Computed values

Formula, Symmetry, System, Theory, Result
orthorhombic RhAsO4, "Cmmm, No. 65", -, PET-OMat-S (machine-learned potential), mean atomic volume 10.4 Å³/atom
tetragonal Cd2STe, "P-4m2, No. 115", "uniaxial ε_[100] = +3.6%, ε_⊥ = 0", r²SCAN, computed band-gap energy 0.79 eV